[r2SCAN] amorphous In-Ga-Zn oxide (In:Ga:Zn = 1:1:2), H atom (of a hydroxyl; nearest O at 0.969 and 2.32 Å; its O has Ga at 2.04 Å (which has 5 O), Zn at 2.12 Å (4 O), Zn at 2.16 Å (4 O)) at interstitial H (charge -1; as a hydroxyl; nearest metals Ga at 2.3 Å, Zn at 2.4 Å, Zn at 2.5 Å, Zn at 2.5 Å and In at 3.1 Å) (remark: such values missed their lab check, which had only other elements; a learned potential made the glass; it may ionize in a larger cell; metals trap two of the electrons, and in HSE06 such forms are almost never as stable as charge +1): ²H QCC (C_Q) = 0.295 MHz, η_Q = 0.02
[transition-state theory on HSE06-D3(BJ)//r2SCAN+rVV10] amorphous SiO2 with 4.1 OH per nm², tricarbonyl(2,3-dimethylbutadiene)ruthenium adsorbed on a full inhibitor layer of trimethoxy(propyl)silane (bound by Si(nPr)(OMe)3 + H* → SiC5H13O2* + CH4O; 2.8 per nm²), less one molecule per cell,, 1.45 nm² cell (remark: not checked against measurements; one patch of a glass that a learned potential made; the slab has a lower form; with estimated vibrations): Arrhenius E_a for molecular desorption at 250 °C = 0.81 eV, lg(k_des/s⁻¹), molecular desorption, T = 150 °C = 8.7, lg(k_des/s⁻¹), molecular desorption, T = 250 °C = 10.6, lg(k_des/s⁻¹), molecular desorption, T = 350 °C = 11.9
[r2SCAN] Ca/Sn co-substituted wurtzite GaN with cation-site fractions of 16.7% Ca and 16.7% Sn, zero external stress, random alloy modelled by one Ga32Ca8Sn8N48 SQS, no domain walls (remark: not checked against measurements): piezoelectric stress constant e33 = 1.05 C/m², piezoelectric stress constant e31 = -0.47 C/m², piezoelectric stress constant e15 = -0.32 C/m², substrate-clamped piezoelectric coefficient (e31,f) = -0.87 C/m²
[B3LYP-D4/C-PCM] first transition state in the aqueous cleavage of the Si-Si bond of SiH(OH)-SiH2 in the ring SiH(OH)(SiH2)4 (a cluster model of amorphous silicon) by HF, 3 further explicit waters, etchant at 1 mol/L, associative path; at this point: Si-F forms and 2 H transfers: d(Si–Si) for the bond to the leaving group = 2.447 Å, imaginary-mode frequency ν_i (magnitude) = 464 cm^-1, interatomic distance r(Si-F) for the developing bond = 1.926 Å, attack angle relative to the bond to the leaving group = 177 degrees
[r2SCAN] low-density a-InGaZnO4 (ρ = 4.75 g/cm³), Ga atom (bonded to 4 O at 1.81 to 1.92 Å), defect-free, melt-quenched sample 1 (remark: such values missed their lab check; a learned potential made the glass; the sign means little, as η is near 1): ⁷¹Ga quadrupole coupling constant (C_Q) = 17.4 MHz, η_Q = 0.97
[HSE06] Hf1 O4 Zr1 in Pc, hafnium-site tungsten (W_Hf), net magnetization 2 μB (q = -2), 1 μB (q = -3) (remark: one charge is never the lowest (negative U); such values missed their lab check): Franck–Condon energy E_FC in final charge state -2, from the ground-state geometry of initial charge state -3 = 1.26 eV, Huang–Rhys S of the final charge state -2 after a vertical transition at the geometry of charge state -3 = 55, ħω_eff, charge state q = -2, along the -2/-3 configuration coordinate = 19 meV, ħω_eff, charge state q = -3, along the -2/-3 configuration coordinate = 17 meV
[r2SCAN+rVV10] amorphous HfO2 with 6.7 OH per nm², reaction O-[C4H12NSi]* + Hf(MeCp)2Me2 → O-Hf(MeCp)2Me* + [C4H12NSi]Me (Hf(MeCp)2Me2 = dimethylbis(methylcyclopentadienyl)hafnium) at a full inhibitor layer of bis(dimethylamino)dimethylsilane (bound by SiMe2(NMe2)2 + H* → SiC4H12N* + C2H7N; 1.7 per nm²), less one molecule per cell,, 1.19 nm² cell (remark: not checked against measurements; an unconfirmed saddle; one patch of a glass that a learned potential made; other bonds change too): saddle-point energy relative to the isolated reactants = 1.60 eV, activation barrier relative to the adsorbed state = 2.91 eV
[PBEsol] hcp Ru in P63/mmc, Mn on Ru's site (remark: it may have changed its form; this method missed its lab check): ΔE^f (hydrostatic, ΔV/V_0 = -1.5%) = -87 meV, ΔE^f (hydrostatic, ΔV/V_0 = +1.5%) = 77 meV, change in defect formation energy at -2% biaxial strain in the (001) plane = -178 meV, change in defect formation energy at +2% biaxial strain in the (001) plane = 124 meV, ΔE_f at -1% strain under uniaxial stress along [100] = -31 meV
[RPBE-D3//r2SCAN+rVV10] CF4 adsorbed on clean Ge(100)-(2×2), primitive cell, buckled dimers, intact molecule, surface coverage 0.78 nm^-2 (remark: the same calculation in r2SCAN+rVV10 missed its lab check): adsorption energy (negative if bound) = -0.10 eV
[r2SCAN molecular dynamics] clean Si(100)-p(2×2) with buckled dimers, one impact of a neutral 15 eV Ar atom, θ = 0° from the surface normal, impact parameter b = 1.79 Å (Si, top layer) and 0.84 Å (Si, depth 1.4 Å), T_slab = 0 K, depth = 0 at the topmost host atom, negative above (remark: one trajectory, not a mean): projectile depth after 44.7 fs = -0.03 Å, projectile depth after 53.8 fs = 0.36 Å, projectile depth after 84.1 fs = 0.67 Å, projectile depth after 108.1 fs = 0.13 Å, projectile depth after 126.1 fs = -0.46 Å, projectile depth after 162.1 fs = -1.76 Å
[ωB97X-D3(BJ)] gaseous OsF3⁻, quintet, anion of: osmium trifluoride: vibrational wavenumber in the harmonic approximation (mode 1 out of 6, lowest first) = 166 cm^-1, vibrational wavenumber in the harmonic approximation (mode 2 out of 6, lowest first) = 166 cm^-1, vibrational wavenumber in the harmonic approximation (mode 3 out of 6, lowest first) = 167 cm^-1, vibrational wavenumber in the harmonic approximation (mode 4 out of 6, lowest first) = 463 cm^-1, vibrational wavenumber in the harmonic approximation (mode 5 out of 6, lowest first) = 574 cm^-1, vibrational wavenumber in the harmonic approximation (mode 6 out of 6, lowest first) = 580 cm^-1
[PBEsol ΔSCF on HSE06 geometries] amorphous HfO2 on amorphous Al2O3, O atom (bonded to 2 Al at 1.73 to 2.11 Å and 1 Hf at 2.00 Å; 3.4 Å from the defect's centre; 0.5 Å into the amorphous Al2O3 from the interface) at interstitial H (charge +1; 1.9 Å into the amorphous Al2O3 from the interface) in a stack (remark: atoms' shifts narrowly missed their lab check; one small model of the interface): O 1s core-level shift relative to the same atom in the defect-free structure = 0.16 eV, O 1s core-level shift in the initial-state approximation, with respect to the same atom in the absence of the defect = 0.17 eV, ΔE_B^final(O 1s), screening term only, vs. the same atom without the defect = -0.01 eV